Compound  Theory  Remark  Result
N on S's site in free-standing monolayer 2H-WS2  r2SCAN+rVV10  not checked against measurements  formation energy for q = 0, chemical potentials from N₂ gas and α-S 1.68 eV
an adatom of Pt on free-standing monolayer 2H-MoS2  DFT-HSE06  a hybrid suits the metal reservoir poorly; not checked against measurements  formation energy of the neutral defect relative to bulk fcc Pt 2.61 eV
Pt_W defect in a free-standing 2H-WSe₂ monolayer  rev-vdW-DF2  a lower bound, as the guest's own compounds aren't counted; not checked against measurements  E_f (q = 0, W-rich, μ_Pt = μ(fcc Pt)) 3.56 eV; E_f (q = 0, Se-rich, μ_Pt = μ(fcc Pt)) 2.08 eV